First-principles data

bare Ru(0001), F atom (bonded to 3 Ru of the surface; one of 2 alike) of reacted F2 (split into 2 × F (on Ru)), coverage 0.99 per nm² | r²SCAN+rVV10 (remark: other products may be lower) | shortest bond length F-Ru (to the surface) 2.23 Å | longest bond length F-Ru (to the surface) 2.25 Å | height above the adsorbate-free surface's top heavy atom 1.6 Å